{"formula": "bare p(2×2) buckled-dimer (100) surface of silicon modified by adding 3.4 fluorine atoms per square nanometer", "case": "recoil ejection of F from the surface, PKA: outermost F with 1 F–Si bond to the surface, direction: outward normal, cell: 1.18 nm², temperature: 0 K", "xc": "r2SCAN", "length of the F-Si bond anchoring it to the surface prior to recoil [Å]": 1.61, "initial Bader charge of the F recoil atom [e]": -0.85}